First-principles data

- WNb3S8 [P-6m2], +2% biaxial strain in the (0001) plane: PBE+D3(BJ) cell length a 3.328 Å, lattice parameter c 23.75 Å, volumetric mass density 5.241 g/cm³, mean nearest-neighbour (NN) spacing 2.464 Å, shortest bond length from S to its first coordination sphere 2.446 Å, longest S–X distance (X = first-shell neighbor) 2.476 Å
- Ni3PdSi4 [Pm], -1.2% uniaxial strain along [010]: GFN1-xTB (tight binding) (remark: doubtful: it relaxed to a cell whose proportions differ from the given one's by over 8%) elastic strain energy 0.464 meV per atom, longitudinal stress in uniaxial tension (+) or compression (−) -0.752 GPa
- tetragonal PbTiO3, +1.2% (100) biaxial strain: GW (G0W0 from LDA) calculated minimum vertical band gap 4.247 eV
- ordered AlP0.25As0.75 [Cm]: GFN1-xTB (tight binding) lowest q = 0 optical phonon frequency ν_opt (minus sign if imaginary) 48.21 1/cm
- ordered Sn0.5Ge0.5N [Ima2], -0.75% (001) biaxial strain: r²SCAN cell length a 5.621 Å, cell parameter along the b axis 7.678 Å, lattice parameter c 5.109 Å, volumetric mass density 6.609 g/cm³, mean nearest-neighbour (NN) spacing 1.951 Å, shortest bond length from Ge to its first coordination sphere 1.829 Å
- MoCo intermetallic [Pm-3m]: MACE-MPA-0 (machine-learned potential) (remark: not the ground state; without LO-TO splitting) highest optical phonon frequency at Γ 87 1/cm
- Y3Si6N11 [P4bm], -1.5% biaxial strain in the (001) plane: HSE06@PBE calculated minimum vertical band gap 4.473 eV
- Ta2Al3C4 (tantalum aluminum carbide) [P6_3/mmc], uniaxial strain ∥ [1-100]: -1%: r²SCAN V/N 11.1 Å³/atom
- LaPdInGa [Cmmm]: GGA-PBEsol formation energy per atom -0.70 eV atom⁻¹
- Hf4Sn2CN [P-3m1]: GGA-PBEsol formation energy per atom -1.02 eV atom⁻¹
- Tl2MgZnH6 (thallium magnesium zinc hydride) [Fm-3m], (110) biaxial strain, ε∥ = +2.4%, ε⊥ = 0: LDA (remark: doubtful) harmonic mean of the directional hole effective masses 0.668 m_e
- Bi5SbSe6 [P3m1], shear strain of +4.5% between the [1-100] and [0001] directions: LDA elastic strain energy 7.328 meV per atom, shear stress τ 1.881 GPa
- MgHgH3F [Amm2]: LDA (remark: doubtful: it includes the strain energy of another functional's geometry) formation energy per atom -0.68 eV atom⁻¹
- ordered Sn0.5Si0.5O2 [Cmmm]: rev-vdW-DF2 V/N 10.2 Å³/atom
- Rb2CuSbCl6 [P-3m1], at 4.5 GPa: GGA-PBEsol relative volume variation -14.40 %
- AgCuSe (silver copper selenide) [Cmcm], at 15 gigapascals: GGA-PBEsol calculated electronic band gap 0.00 eV